Calculated properties

Crystal  Space group  experiment  Theory  Remark  Result
C11H11NO3  P-1  -  r²SCAN+rVV10  -  gap slope with pressure -59.7 meV/GPa; calculated gap slope with log volume 0.75 eV; calculated least direct gap slope with log volume 0.92 eV; hydrostatic bulk modulus 12.5 GPa
Ba2MoO5  No. 107  -  r²SCAN  -  gap slope with pressure -52.1 meV/GPa; calculated gap slope with log volume 1.85 eV; calculated least direct gap slope with log volume 1.42 eV; hydrostatic bulk modulus 35.4 GPa
K3Ge2Nb3O13  P-62m  -  r²SCAN  -  gap slope with pressure 57.0 meV/GPa; calculated gap slope with log volume -5.29 eV; calculated least direct gap slope with log volume -5.29 eV; hydrostatic bulk modulus 92.9 GPa
Ba4B11O20F  No. 36  -  r²SCAN  -  gap slope with pressure 68.5 meV/GPa; calculated gap slope with log volume -4.22 eV; calculated least direct gap slope with log volume -4.30 eV; hydrostatic bulk modulus 61.6 GPa
Cu2NiGeO4  P2/m  -  r²SCAN+U  -  gap slope with pressure 21.4 meV/GPa; calculated gap slope with log volume -3.44 eV; calculated least direct gap slope with log volume -3.85 eV; log moment slope with log volume 0.02; hydrostatic bulk modulus 161 GPa
YScO2Te  No. 11  -  r²SCAN  -  gap slope with pressure 9.6 meV/GPa; calculated gap slope with log volume -0.86 eV; calculated least direct gap slope with log volume -4.88 eV; hydrostatic bulk modulus 88.9 GPa
CuFeF5  P-1  -  r²SCAN+U  -  gap slope with pressure 4.9 meV/GPa; calculated gap slope with log volume -0.16 eV; calculated least direct gap slope with log volume -0.31 eV; log moment slope with log volume -0.01; hydrostatic bulk modulus 32.8 GPa
Ba2MgSe3  No. 62  -  r²SCAN+rVV10  -  gap slope with pressure -43.6 meV/GPa; calculated gap slope with log volume 1.80 eV; calculated least direct gap slope with log volume 1.80 eV; hydrostatic bulk modulus 41.3 GPa
HfTiPd2Sn2  Pm  -  r²SCAN  -  gap slope with pressure 5.7 meV/GPa; calculated gap slope with log volume -0.75 eV; calculated least direct gap slope with log volume -0.70 eV; hydrostatic bulk modulus 133 GPa
C6H4CsNO3  No. 14  -  r²SCAN+rVV10  -  gap slope with pressure -59.1 meV/GPa; calculated gap slope with log volume 1.01 eV; calculated least direct gap slope with log volume 0.72 eV; hydrostatic bulk modulus 17.2 GPa
CuMgNiF6  No. 102  -  r²SCAN+U  -  gap slope with pressure 2.8 meV/GPa; calculated gap slope with log volume -0.33 eV; calculated least direct gap slope with log volume -0.33 eV; log moment slope with log volume 0.03; hydrostatic bulk modulus 119 GPa
MoSBr  F-43m  -  r²SCAN  -  gap slope with pressure 32.9 meV/GPa; calculated gap slope with log volume -1.92 eV; calculated least direct gap slope with log volume -1.60 eV; hydrostatic bulk modulus 58.4 GPa
YSc5N6  C2/m  -  r²SCAN  -  gap slope with pressure -8.9 meV/GPa; calculated gap slope with log volume 1.80 eV; calculated least direct gap slope with log volume 2.11 eV; hydrostatic bulk modulus 202 GPa
Ho2O2Se  P-3m1  -  r²SCAN  4f levels left out  gap slope with pressure 12.7 meV/GPa; calculated gap slope with log volume -1.59 eV; calculated least direct gap slope with log volume -3.28 eV; hydrostatic bulk modulus 125 GPa
Ca2SnSe4  Pnma  -  r²SCAN+rVV10  -  gap slope with pressure -30.4 meV/GPa; calculated gap slope with log volume 1.12 eV; calculated least direct gap slope with log volume 0.27 eV; hydrostatic bulk modulus 36.7 GPa
Cu2C5NH4SCl  No. 7  -  r²SCAN  -  gap slope with pressure 8.2 meV/GPa; calculated gap slope with log volume -0.19 eV; calculated least direct gap slope with log volume 0.55 eV; hydrostatic bulk modulus 22.6 GPa
CaVF5  No. 14  -  r²SCAN+U  -  gap slope with pressure 3.5 meV/GPa; calculated gap slope with log volume -0.19 eV; calculated least direct gap slope with log volume -0.08 eV; log moment slope with log volume 0.04; hydrostatic bulk modulus 54.4 GPa
AgZnNi2F8  No. 12  -  r²SCAN+U  -  gap slope with pressure -12.5 meV/GPa; calculated gap slope with log volume 1.34 eV; calculated least direct gap slope with log volume 2.02 eV; log moment slope with log volume 0.08; hydrostatic bulk modulus 107 GPa
Ca3WO6  No. 12  -  r²SCAN  -  gap slope with pressure 20.4 meV/GPa; calculated gap slope with log volume -2.60 eV; calculated least direct gap slope with log volume -2.87 eV; hydrostatic bulk modulus 128 GPa
Zn2GeSiN4  No. 4  -  r²SCAN  -  gap slope with pressure 32.1 meV/GPa; calculated gap slope with log volume -6.40 eV; calculated least direct gap slope with log volume -6.40 eV; hydrostatic bulk modulus 200 GPa
Ca3Sc2(SeO3)6  No. 167  -  r²SCAN  -  gap slope with pressure -20.2 meV/GPa; calculated gap slope with log volume 0.98 eV; calculated least direct gap slope with log volume 0.98 eV; hydrostatic bulk modulus 48.7 GPa
SnSe2  I-42d  -  r²SCAN+rVV10  -  gap slope with pressure -131 meV/GPa; calculated gap slope with log volume 2.18 eV; calculated least direct gap slope with log volume 2.18 eV; hydrostatic bulk modulus 16.6 GPa
WSeS  P-3m1  -  r²SCAN+rVV10  -  gap slope with pressure -94.6 meV/GPa; calculated gap slope with log volume 3.80 eV; calculated least direct gap slope with log volume -0.65 eV; hydrostatic bulk modulus 40.2 GPa
Sr2NbMoO6  No. 12  -  r²SCAN+U  -  gap slope with pressure -16.4 meV/GPa; calculated gap slope with log volume 2.77 eV; calculated least direct gap slope with log volume 2.27 eV; log moment slope with log volume 0.26; hydrostatic bulk modulus 169 GPa
Na10Be4Si4O17  No. 215  -  r²SCAN  -  gap slope with pressure 90.6 meV/GPa; calculated gap slope with log volume -6.87 eV; hydrostatic bulk modulus 75.9 GPa
CoPS  Pbca  -  r²SCAN  -  gap slope with pressure 4.4 meV/GPa; calculated gap slope with log volume -0.67 eV; calculated least direct gap slope with log volume -0.95 eV; hydrostatic bulk modulus 153 GPa
In4Se3S  No. 186  -  r²SCAN+rVV10  -  gap slope with pressure -25.2 meV/GPa; calculated gap slope with log volume 0.66 eV; calculated least direct gap slope with log volume 0.66 eV; hydrostatic bulk modulus 26.3 GPa
RbTeF5  Pnma  -  r²SCAN  -  gap slope with pressure -57.2 meV/GPa; calculated gap slope with log volume 0.93 eV; calculated least direct gap slope with log volume 0.60 eV; hydrostatic bulk modulus 16.2 GPa
BaLa2NiO5  No. 71  -  r²SCAN+U  -  gap slope with pressure -35.8 meV/GPa; calculated gap slope with log volume 4.34 eV; calculated least direct gap slope with log volume 3.82 eV; log moment slope with log volume 0.04; hydrostatic bulk modulus 121 GPa
Zr3N4  No. 166  Zr3N4 (cubic, I-43d): bulk modulus = 224 GPa  r²SCAN  -  gap slope with pressure -6.8 meV/GPa; calculated gap slope with log volume 1.41 eV; calculated least direct gap slope with log volume 2.55 eV; hydrostatic bulk modulus 208 GPa
C9H13NO2S  No. 4  -  r²SCAN+rVV10  -  gap slope with pressure -124 meV/GPa; calculated gap slope with log volume 1.59 eV; calculated least direct gap slope with log volume 1.63 eV; hydrostatic bulk modulus 12.8 GPa
Na2Zn(SO4)2·4H2O  No. 14  -  r²SCAN  -  gap slope with pressure 106 meV/GPa; calculated gap slope with log volume -4.17 eV; calculated least direct gap slope with log volume -4.67 eV; hydrostatic bulk modulus 39.2 GPa